At the r²SCAN+rVV10 on rev-vdW-DF2 geometries level, an ordered monolayer of the thiol C12H23F3S (R-SH → RS* + ½ H2, R = 12,12,12-trifluorododecyl) on unmodified silver (111) (3.97 molecules per nm², 2 per cell) (remark: not checked against measurements) shows a work function of the uncoated surface of 4.55 eV.
According to optB88-vdW on rev-vdW-DF2 geometries, an ordered monolayer of the thiol C11H22S (R-SH → RS* + ½ H2, R = undec-10-enyl) on unfunctionalized RuAl(110) (3.99 molecules per nm², 1 per cell) (remark: not checked against measurements; r2SCAN+rVV10's magnetism here may be an artefact; noisy by about 0.05 eV) has a work function of the uncoated surface of 4.92 eV.
At the BEEF-vdW on rev-vdW-DF2 geometries level, an ordered monolayer of the carboxylic acid C11H5F17O2 (R-COOH → RCOO* + ½ H2, R = 1H,1H,2H,2H-perfluorodecyl) on unmodified aluminum (111) (3.63 molecules per nm², 1 per cell) (remark: not checked against measurements) shows a work function of the uncoated surface of 4.29 eV.
According to optB88-vdW on rev-vdW-DF2 geometries, an ordered monolayer of the carboxylic acid C7HF5O2 (R-COOH → RCOO* + ½ H2, R = pentafluorophenyl) on unmodified tungsten (110) (2.83 molecules per nm², 1 per cell) (remark: not checked against measurements; noisy by about 0.05 eV) has a work function of the uncoated surface of 5.07 eV.
At the rev-vdW-DF2 level, an ordered monolayer of the thiol C11H24S (R-SH → RS* + ½ H2, R = undecyl) on unmodified iridium (111) (3.93 molecules per nm², 1 per cell) (remark: not checked against measurements) shows a work function of the uncoated surface of 5.78 eV.
At the optB88-vdW on rev-vdW-DF2 geometries level, an ordered monolayer of the thiol C8H18S (R-SH → RS* + H*, R = octyl, H* on a surface anion) on unfunctionalized RuO₂(110) (3.4 molecules per nm², 2 per cell) (remark: not checked against measurements; r2SCAN+rVV10's magnetism here may be an artefact; noisy by about 0.05 eV) shows a work function of the uncoated surface of 5.76 eV.
According to optB88-vdW on rev-vdW-DF2 geometries, an ordered monolayer of C6H6O (R-OH → RO* + ½ H2, R = phenyl) on unfunctionalized TiN(100) (3.74 molecules per nm², 1 per cell) (remark: not checked against measurements; noisy by about 0.05 eV) has a work function of the uncoated surface of 3.20 eV.
According to rev-vdW-DF2, an ordered monolayer of the amine C18H39N (R-NH2 → RNH2*, R = octadecyl) on unmodified gold (111) (3.92 molecules per nm², 2 per cell) (remark: not checked against measurements; without the herringbone reconstruction) has a work function of the uncoated surface of 5.49 eV.
At the optB88-vdW on rev-vdW-DF2 geometries level, an ordered monolayer of the phosphonic acid C8H19O3P (R-PO(OH)2 → RPO3H* + ½ H2, R = octyl) on unmodified palladium (111) (3.81 molecules per nm², 1 per cell) (remark: not checked against measurements; r2SCAN+rVV10's magnetism here may be an artefact; noisy by about 0.05 eV) shows a work function of the uncoated surface of 5.58 eV.
According to BEEF-vdW on rev-vdW-DF2 geometries, an ordered monolayer of the amine C18H39N (R-NH2 → RNH2*, R = octadecyl) on bare tetragonal W₂N(001), of the β-Mo₂N type (3.64 molecules per nm², 2 per cell) (remark: not checked against measurements) has a work function of the uncoated surface of 4.18 eV.
At the optB88-vdW on rev-vdW-DF2 geometries level, an ordered monolayer of the carboxylic acid C12H24O3 (R-COOH → RCOO* + ½ H2, R = 11-hydroxyundecyl) on unmodified cobalt (0001) (5.44 molecules per nm², 2 per cell) (remark: not checked against measurements; noisy by about 0.05 eV) shows a work function of the uncoated surface of 5.24 eV.
According to BEEF-vdW on rev-vdW-DF2 geometries, an ordered monolayer of the carboxylic acid C11H5F17O2 (R-COOH → RCOO* + ½ H2, R = 1H,1H,2H,2H-perfluorodecyl) on bare WC(0001), ending in W (2.73 molecules per nm², 1 per cell) (remark: not checked against measurements) has a work function of the uncoated surface of 5.09 eV.
At the rev-vdW-DF2 level, an ordered monolayer of the carboxylic acid C19H38O2 (R-COOH → RCOO* + ½ H2, R = octadecyl) on unmodified copper (110) (4.46 molecules per nm², 2 per cell) (remark: not checked against measurements) shows a work function of the uncoated surface of 4.72 eV.
According to optB88-vdW on rev-vdW-DF2 geometries, an ordered monolayer of the thiol C11H22S (R-SH → RS* + ½ H2, R = undec-10-enyl) on unmodified nickel (111) (4.81 molecules per nm², 1 per cell) (remark: not checked against measurements; noisy by about 0.05 eV) has a work function of the uncoated surface of 5.39 eV.